Computed values

At the rev-vdW-DF2 level, substitutional Ni at the Si site 3.4 Å below the Si/Ti-terminated TiSi(210) surface (axis convention b < c < a) shows a z(Ni) − z(top atoms of clean surface) of -3.37 Å, an off-site displacement of Ni of 0.06 Å, a nearest-neighbor Ni–Si distance of 2.27 Å, a nearest-neighbor Ni–Ti distance of 2.46 Å, an atoms-in-molecules (AIM) charge of nickel of -1.33 e and a maximal displacement magnitude among host atoms of 0.09 Å.